Al3AgSc4 [Pmmm], (001) surface plane / DFT (r2SCAN) / E_surf 1.2 J m-2
YCr(BO3)2 [R-3] / DFT (r2SCAN) (remark: not an altermagnet) / current spin polarization along the optimal direction 0.00 % / largest altermagnetic splitting between spin-up and spin-down bands 0.00 eV / avg. altermagnetic splitting ΔE_avg 0.000 eV
MoVO5 [P4/n] / PBEsol+DMFT at 600 K, paramagnetic / largest equal-time local moment along one axis in DMFT 1.61 μB / largest long-lived local moment along one axis in paramagnetic DMFT 0.95 μB / E_g (DMFT, paramagnetic) 0.8 eV; vs expt.: optical gap 0.9 eV (direct allowed extrapolation, lower of two edges, photoacoustic spectroscopy)
Ga4SrSe7 [Pmn21], (100) surface plane / DFT (r2SCAN) / E_surf 0.5 J m-2
SnPr2Si2S8 [Cc] / DFT (r2SCAN) / cell volume per atom 25 Å^3/atom
Ti4Cr2Ba2O13 [C2/m] / r2SCAN+U / cell volume per atom 13 Å^3/atom
Sn7Fe3 [Im-3m], (110) surface plane / DFT (r2SCAN) / E_surf 0.6 J m-2
Fe5Pt3 [Cmmm] / DFT (r2SCAN) / shear elastic modulus 52 GPa / tensile modulus 145 GPa
TiGeO4 [P2/c] / DFT (r2SCAN) / cell volume per atom 10 Å^3/atom
chalcopyrite CaGeN2 / hybrid DFT (HSE06) / theoretical direct band gap 4.00 eV / theoretical SOC-corrected band gap 4.00 eV
Ga2Ti6C [Fm-3m] / DFT (r2SCAN) / cell volume per atom 15 Å^3/atom
Al2Nb3 [P4/mbm], (101) surface plane / DFT (r2SCAN) / E_surf 2.5 J m-2